DFT results

Ir(111)-(2×2) with 0.25 ML of O in fcc sites, surface Ir atom (bonded to 9 Ir, and to C of the adsorbate; 1.1 Å below the adsorbate-free surface's top heavy atom) beside intact adsorbed CoCp(CO)2, adsorbate coverage of 0.98 per nm² by r2SCAN ΔSCF on r2SCAN+rVV10 geometries (remark: its lab check passed, but had no case like this; at best metastable, as a reacted form is lower; a bond of the surface opens) -> Ir 4f7/2 CLS relative to the substrate component 0.16 eV, Ir 4f7/2 core-level shift excluding final-state screening, relative to the same line of the substrate -0.06 eV